First-principles data

unbroken Si-N bond near the Si₃N₄-on-Si(001) interface, 0.5 Å into the Si from interface 1, total charge 0, reaction: among the atoms of Si-N + HF, a step that breaks F-H and forms Si-F and N-H by HISS (remark: one path at one site in one model; a more direct path may be much lower; not checked against measurements) => transition-state energy, E_TS, with the bare neutral site and HF in the gas phase as the energy zero 0.75 eV